Simulation summary

2L-WSe₂ on 1L-MoSe₂ (AbA CaC AcA stacking, lettered from the bottom), stacking written from the bottom layer up, anion sites capitalized, lattice mismatch fully accommodated by strain
functional: rev-vdW-DF2 with spin-orbit coupling
remark: not checked against measurements
valence band maximum at the K point with respect to the top-surface vacuum level: -5.091 eV
VBM weight on layer 1 from the bottom: 0.00 %
VBM weight on layer 2 from the bottom: 2 %
VBM weight on layer 3 from the bottom: 98 %
conduction band minimum at 0.56 of the way along Γ–K relative to the top vacuum level: -4.090 eV
CBM weight on layer 1 from the bottom: 40 %

bond scission of adsorbed HCOO that gives CO₂* and H* on ruthenium (101̄5)
functional: harmonic transition-state theory on rev-vdW-DF2
remark: this method missed its lab check on barriers
200 °C forward rate constant, log10(k/s⁻¹): 2.6
300 °C forward rate constant, log10(k/s⁻¹): 4.4
400 °C forward rate constant, log10(k/s⁻¹): 5.6
log10 of the reverse rate constant in s⁻¹ at 300 °C, per site at unit coverages: 4.3

molybdenum silicide (MoSi₂) (I4/mmm), free-standing wire, 0.47 nm across and running along [110],, 6-atom Mo₂Si₄ repeat unit
functional: PBEsol on rescaled r2SCAN geometries
remark: partly reconstructed from the ideal cut; functionals differ widely on its moments; its moments gain little, and may vanish with more k-points
N(EF): 0.601 states/(eV atom)

amorphous InGaZnO4, In atom (neighbours O at 2.11, 2.15, 2.17, 2.17, 2.21 and 2.34 Å; nearest metal Zn at 3.06 Å; 5.49 Å from the defect) at an O vacancy holding one H (charge 0; as H on metal; the missing O was bonded to 1 In and 3 Zn; nearest metals In at 1.6 Å, Zn at 2.2 Å, Zn at 2.3 Å, Zn at 3.0 Å and In at 3.2 Å)
functional: r2SCAN
remark: not checked against measurements; a learned potential made the glass; it may ionize in a larger cell; this method's Ga and In couplings were 30 to 70% too small in two measured radicals; the isotropic part lacks core polarization; this form is never the stable one in HSE06
isotropic hyperfine parameter a for In-115: 217 MHz
smallest-magnitude eigenvalue of the In-115 hyperfine matrix: 213 MHz
intermediate-magnitude principal value of the ¹¹⁵In hyperfine tensor: 213 MHz
principal value of A(¹¹⁵In) with the largest magnitude: 225 MHz

Si(100)-(2×1) fully covered by NH₂–Si–Si–H dimers, all oriented the same way within the row, etch step (*Si)2(*SiH)Si(NH2) + HBr(g) → (*Si)2(*SiH)SiBr + NH3(g) (HBr replacing NH2), 1.18 nm² surface cell
functional: r2SCAN+rVV10
outward surface dipole change per cell from before to after the step, with any gas-phase product removed: -0.17 e Å

hydroxylated (101) surface of α-cristobalite SiO₂, 4.9 OH nm⁻², all single silanols, reaction O-HfCl3* + H2O2 → O-HfCl2(OOH)* + HCl (co-reactant's ligand exchange; following O-H* + HfCl4 → O-HfCl3* + HCl; the grafted Hf is bonded to one O and one OH of the surface), 1.63 nm² surface cell
functional: HSE06-D3(BJ)//r2SCAN+rVV10
remark: not checked against measurements
ΔE_ads before reaction (negative if bound): -0.85 eV
ΔE_rxn from the separated reactants to the separated products: 0.16 eV
reaction energy at the most stable site found, from separated reactants to separated products: 0.10 eV
reaction energy from separated reactants to adsorbed products, before desorption: -0.05 eV
desorption energy of the gas-phase product: 0.21 eV

molybdenum phosphide (MoP) (P6̄m2), suspended (0001)-oriented film, 0.8 nm in thickness,, ordered array of 5.5 chlorine adatoms per nm² on the upper face of 5 atomic layers ending in molybdenum on both sides
functional: r2SCAN
remark: not checked against measurements; the adsorbed atoms are so close that they probably repel and overlap; for the clean film: magnetic here, unlike the bulk, perhaps spuriously
chlorine adsorption energy ΔE_ads per adatom (referenced to ½ Cl₂, negative if favorable, without zero-point correction): -3.28 eV

amorphous HfO₂ surface bearing 6.7 OH groups per nm², reaction [C4H9S]* + HfCl4 → Cl* + [C4H9S]HfCl3 at a full inhibitor layer of butanethiol (bound by BuSH + OH* → C4H9S* + H2O; 3.3 per nm²), 1.19 nm² supercell, gas pressure 10 Pa
functional: transition-state theory on optB88-vdW//r2SCAN+rVV10
remark: not checked against measurements; from a constrained structure, not a true saddle; one patch of a glass that a learned potential made; the products lie above the transition state; with estimated vibrations
log10 k_fwd (k_fwd in s⁻¹, adsorbed reactant) at 250 °C: 2.8

interstitial hydrogen in amorphous indium gallium zinc oxide (In:Ga:Zn = 2:1:1), 171-atom supercell, sample 3
functional: DD-PBE0
remark: a learned potential made the glass; the activation energy is too high, to judge by measurements; the highest saddle's energy is only estimated
long-range Em from the lowest-energy site in the +1 charge state: 1.55 eV

rutile (TiO₂), copper dopant on a titanium site, charge 0, spin 3/2, about C1 symmetry, nucleus: Cu with 6 O at 1.96 to 1.99 Å, part of the defect and with the most spin
functional: PBEsol on HSE06 geometries
remark: a lower, rearranged state exists
integrated spin magnetization in the atom's Voronoi volume: 0.907 electrons

clean Mo(110) surface, C atom (in C2H6Si; bonded to 3 H and Si) of the adsorbed product of the step SiMe3* → SiMe2* + Me* (earlier: SiMe3(NMe2) dissociates at its bond to NMe2), at a coverage of 0.89/nm²
functional: r2SCAN ΔSCF on r2SCAN+rVV10 geometries
remark: not checked against measurements; the product may have lower forms
C 1s BE shift from C attached to 3 H and one Si in TMSDMA vapor, after addition of the adsorbate-free substrate's work function: -1.13 eV
initial-state shift ΔE_init(C 1s) relative to C bonded to 3 H and Si in a free SiMe3(NMe2) molecule, corrected by adding the work function of the slab without adsorbate: 1.18 eV
C 1s binding energy shift due to final-state screening (reference: carbon attached to 3 H and one Si in an isolated SiMe3(NMe2) molecule, after addition of the work function of the surface without adsorbate): -2.31 eV

bare Cu(111) versus hydroxylated monoclinic ZrO2(-111), with 4.5 bridging OH per nm², initial uptake of (cyclopentadienyl)tris(dimethylamido)hafnium with no inhibitor, precursor at 10 Pa
functional: transition-state theory on r2SCAN+rVV10 (no better than guessing on published processes)
remark: this method missed its lab check on sticking probabilities; first steps on ideal surfaces, not a film's selectivity; this approach missed its lab check on selectivity; uptake on Cu(111) may be too high
log10 of the uptake selectivity for Cu(111) over ZrO₂ (ratio of rates) at 150 °C: 0.0
log10 of the uptake selectivity for Cu(111) over ZrO₂ (ratio of rates) at 250 °C: -0.1
log10 of the uptake selectivity for Cu(111) over ZrO₂ (ratio of rates) at 350 °C: -0.4

amorphous In-Zn oxide (In:Zn = 1:1), O atom (bonded to 1 In and 3 Zn at 1.88 to 2.25 Å), defect-free, quenched sample 4
functional: LAK on r2SCAN geometries
remark: such values missed their lab check; a learned potential made the glass
NQCC C_Q for ¹⁷O: -1.89 MHz

near-interface V_O at Si(001)/SiO₂, interface model 2, 5.0 Å into the amorphous SiO2 from interface 1, total charge 0, reaction: Si-Si + H2O → Si-OH + H-Si
functional: r2SCAN
remark: one path at one site in one model; may include a change elsewhere in the stack; not checked against measurements
energy change from the isolated neutral site and gaseous H₂O to the initial state: -0.38 eV
transition-state energy relative to the isolated neutral site and gas-phase H₂O: 0.95 eV
FS energy referenced to the separated reactants, neutral site and gas-phase H₂O: -2.06 eV

Ta-doped 2H-MoS₂ (P63/mmc) with 4.17% of Mo sites substituted (7.7×10²⁰ cm⁻³), ordered uncharged dopants in a bulk layered crystal, r2SCAN+rVV10-optimized lattice of the undoped material, spin-orbit effects ignored
functional: r2SCAN on r2SCAN+rVV10 geometries
remark: not checked against measurements
hole–dopant scattering potential (rms matrix element × cell volume) for states 0.66 Å⁻¹ apart and 0.62 eV from the band edge: 84 eV Å³

a-Ga-Zn-O (cation ratio Ga:Zn = 1:1), O atom (bonded to 2 Ga and 1 Zn; 3.07 Å from the defect) at interstitial H (charge -1; as H on metal; nearest metals Zn at 1.7 Å, Zn at 1.8 Å, Ga at 2.5 Å, Zn at 3.1 Å and Ga at 3.3 Å)
functional: r2SCAN
remark: such values missed their lab check; a learned potential made the glass; usually not the lowest form at this charge
NQCC C_Q for ¹⁷O: 5.53 MHz
asymmetry ηQ of the quadrupole coupling tensor: 0.64

cleavage of the MnF₂–O bond in gas-phase MnOF₂
functional: PBE0-D3(BJ)//ωB97X-D3(BJ)
remark: not checked against measurements; the double hybrid and the other functionals disagree
D_0: 2.53 eV

a shorted capacitor of polar (Pca21) HfO2 (001) between Rh(111) electrodes, 8 cation planes thick, fcc Rh strained to fit the film, abrupt single-domain model, polarization counted from cubic fluorite
functional: TASK on r2SCAN+rVV10 geometries
remark: the same calculation in HSE06 missed its lab check; the electrode is strained by up to 5.8%
EC − EF at the interface that the polarisation points away from: 3.07 eV
φBn at the interface where P points from the film into the electrode: 3.54 eV
p-type SBH (polarization away from the interface): 2.81 eV
p-type Schottky barrier with polarisation pointing towards the interface: 2.34 eV

Σ7 (41-50) twin boundary in WC-type TaN
functional: PBEsol
remark: not checked against measurements; a lower structure may exist
grain boundary energy: 2.301 J/m^2

MoBr(a) → Mo(a) + Br(a) dissociation step on the Si-terminated Mo₃Si(110) facet
functional: optB88-vdW//rev-vdW-DF2
remark: this method puts whole depositions too far uphill
reaction energy relative to isolated adsorbed species, without coadsorbate interactions: 0.87 eV

aluminum phosphide (AlP) (F4̄3m), Frank partial at the edge of a vacancy-type faulted loop, b = 1/3⟨111⟩, line direction ⟨110⟩, stacking fault on (111), lowest-energy core structure found, dislocation dipole array with core separation 19 Å
functional: r2SCAN
remark: not checked against measurements
length of the most compressed Al-P bond, P core: 2.27 Å
d_max(Al–P) at the P core: 2.81 Å
minimum P-P bond length at the P core: 2.18 Å
maximum P–P bond length at the P core: 2.26 Å

3C-SiC (F-43m), H on C's site, neutral, 1 unpaired electron, H relaxed off the site, 1e20 defects/cm³
functional: r2SCAN + T-matrix and Boltzmann transport
remark: this method missed its lab check; leaves out scattering by the defect's spin or reorientation; may not be converged in the phonon mesh
κph at T = 200 K: 261 W/(m·K)
κph at T = 400 K: 152 W/(m·K)
κph at T = 600 K: 111 W/(m·K)

B segregant at the N-terminated Cu(111)/TiN(111) coincidence interface, substituting for Cu 0.4 Å from the interface plane, towards the TiN, one solute atom per 0.66 nm², matched at 4:3 surface cells, rotated by 30°, TiN strained by -2.4% and -2.4%
functional: r2SCAN
remark: not checked against measurements; an idealized interface, with no sites tried inside the TiN; the solute relaxes over 1 Å off that site
segregation energy relative to an interstitial site in bulk Cu (negative = favorable segregation): -1.48 eV

alpha-Al2O3 (R-3c), C on O's site, charge +3, spin 1/2, about C1 symmetry, nucleus: Al with 5 O at 1.76 to 2.07 Å and 1 C at 2.16 Å, 2.16 Å from the atom with the most spin
functional: DD-PBE0 on HSE06 geometries
integrated spin magnetization in the atom's Voronoi volume: 0.038 electrons